Crystal & Space group & System & Functional & Sn isomer shift relative to CaSnO3 or SnO2 [mm/s] & Sn quadrupole splitting [mm/s] & Vzz(Sn) [×10²¹ V/m²] & (Vxx − Vyy)/Vzz at the Sn site \\
\hline
Pd8Sn & I4/mmm & 119Sn Mössbauer spectrum & r2SCAN meta-GGA & 1.38 & -0.11 & 1.29 & 0.00 \\
Y3NiIn3Sn2 & P-62m & 119Sn Mössbauer effect & r2SCAN meta-GGA & 1.84 & 1.30 & -15.7 & 0.01 \\
GdPdSn & Pnma & 119Sn Mössbauer effect & r2SCAN meta-GGA & 1.70 & -0.91 & 11.0 & 0.02 \\
La5Sn2Si2 & Cmce & 119Sn Mössbauer spectrum & r2SCAN meta-GGA & 1.98 & -0.89 & 10.5 & 0.31 \\
CaAu2GaSn & P4/nmm & 119Sn Mössbauer effect & r2SCAN meta-GGA & 2.18 & 0.80 & -9.69 & 0.00 \\
Sc2Cu2Sn & Cmmm & 119Sn Mössbauer effect & r2SCAN meta-GGA & 1.77 & -1.36 & 16.4 & 0.10 \\
SnNbSe2 & P63/mmc & 119Sn Mössbauer effect & r2SCAN meta-GGA & 3.12 & -1.07 & 12.9 & 0.00 \\
Cs2Hg3Sn2S8 & P-1 & 119Sn Mössbauer effect & r²SCAN+rVV10 & 1.34 & -0.40 & 4.39 & 0.76 \\